Computed values

Calculations on near-interfacial V_O defect with one H atom added, a-Al$_{2}$O$_{3}$ on a-InGaZnO$_{4}$ (6.4 Å from interface 1 on the amorphous InGaZnO$_{4}$ side) with HISS (remark: one site in one model; the defect moves or rebonds away from this site; a lower structure may be missing; the passivant doesn't stay bonded at the defect; includes a wider rearrangement of the stack; not checked against measurements) yield an E$_{bind}$ of H (isolated-atom reference, positive = stable against loss of the atom), E$_{F}$ at the amorphous InGaZnO$_{4}$ VBM of 6.38 eV and a binding energy of H relative to a free H atom (positive if bound), Fermi level at midgap of amorphous InGaZnO$_{4}$ of 4.60 eV.
With PBEsol + Boltzmann transport with a constant mean free path, we obtain for rubidium silver selenide (RbAg$_{5}$Se$_{3}$) in P4/nbm (cell and coordinates from the r²SCAN meta-GGA) (remark: not checked against measurements; its Fermi surface is small, so slight doping could change this greatly) an orbital MR (B ⊥ I, Bλ = 100 T nm, three-axis average) of 2.8 %, an orbital MR (B ⊥ I, Bλ = 1000 T nm, three-axis average) of 99 %, a relative resistivity change from orbital motion in a longitudinal magnetic field, averaged over three axes at Bℓ = 100 T nm of 1.1 % and a relative resistivity change from orbital motion in a longitudinal magnetic field, averaged over three axes at Bℓ = 1000 T nm of 18 %.
With HSE06 on r²SCAN geometries, we obtain for an O atom (bonded to 3 In and 1 Zn at 2.04 to 2.41 Å) in a-In–Ga–Zn–O with cation ratio In:Ga:Zn = 10:1:1 (no defects, quench #3) (remark: such values missed their lab check; a learned potential made the glass) a NQCC C_Q for ¹⁷O of -1.31 MHz.
With HSE06 on r²SCAN geometries, we obtain for a Ga atom (bonded to 4 O at 1.82 to 1.89 Å) (the higher in coupling of 2 such) in low-density non-crystalline InGaZnO$_{4}$ (mass density 5.24 g/cm³) (no defects, quench #4) (remark: such values missed their lab check; a learned potential made the glass) a ⁷¹Ga C_Q of 14.4 MHz.